DFT results

IrMo4Al5 (P4/mmm) was studied in PET-OMat-S (machine-learned potential), where its lowest zone-center optical phonon frequency (negative if imaginary) equals 50.76 cm⁻¹.

Within PET-OMat-S (machine-learned potential), Ru3NiCo3 (R3m) is found to have a lowest zone-center optical phonon frequency (negative if imaginary) of 64.79 cm⁻¹.

K2PdSe2 (Cmc21) was studied in PET-OMat-S (machine-learned potential), where its lowest zone-center optical phonon frequency (negative if imaginary) equals 17.55 cm⁻¹.

Co5NiSn6 (Cmmm) was studied in PET-OMat-S (machine-learned potential), where its lowest zone-center optical phonon frequency (negative if imaginary) equals -26.28 cm⁻¹.

Within MACE-MPA-0 (machine-learned potential), Ti2Co3Al (Cmmm) is found to have a lowest zone-center optical phonon frequency (negative if imaginary) of 129.7 cm⁻¹.

MgZrTe2 (P63/mmc) was studied in SOGGA11, where its lowest zone-center optical phonon frequency (negative if imaginary) equals 50.86 cm⁻¹.

Within rVV10, PbZnTe2 (R3m) (-2% biaxial strain in the (0001) plane) is found to have a lowest zone-center optical phonon frequency (negative if imaginary) of 20.90 cm⁻¹.

K3NbO4 (I-42m) was studied in DFT (PBEsol), where its lowest zone-center optical phonon frequency (negative if imaginary) equals 85.63 cm⁻¹, its average ε∞ equals 2.563, its directionally averaged long-wavelength refractive index equals 1.601 and its ne − no equals 0.001.

Mg4PtCu3 (P4/mmm) was studied in HSE06 hybrid DFT, where its lowest zone-center optical phonon frequency (negative if imaginary) equals 51.38 cm⁻¹.

LiLuRhSb (F-43m) was studied in DFT (PBEsol), where its lowest zone-center optical phonon frequency (negative if imaginary) equals 146.0 cm⁻¹.

Zr3GaC (Pm-3m) was studied in HSE06 hybrid DFT, where its lowest zone-center optical phonon frequency (negative if imaginary) equals 117.6 cm⁻¹.

C2N2O6S2 (C2/c) (under 4.5 GPa pressure) was studied in r²SCAN+D3(BJ), where its lowest zone-center optical phonon frequency (negative if imaginary) equals 77.28 cm⁻¹.

HfPt2P2 (P-3m1) was studied in PET-OMat-S (machine-learned potential), where its lowest zone-center optical phonon frequency (negative if imaginary) equals 69.67 cm⁻¹.

Within DFT (PBEsol), YAgMo2O8 (silver yttrium double molybdate) (P-3m1) is found to have a lowest zone-center optical phonon frequency (negative if imaginary) of -46.76 cm⁻¹, an average ε∞ of 3.777, a directionally averaged long-wavelength refractive index of 1.943 and a ne − no of -0.174.

Hf4Ga3Al (Pmm2) was studied in PET-OMat-S (machine-learned potential), where its lowest zone-center optical phonon frequency (negative if imaginary) equals 53.26 cm⁻¹.

NaAuF4 (P4/mmm) was studied in DFT-LDA, where its lowest zone-center optical phonon frequency (negative if imaginary) equals -111.3 cm⁻¹.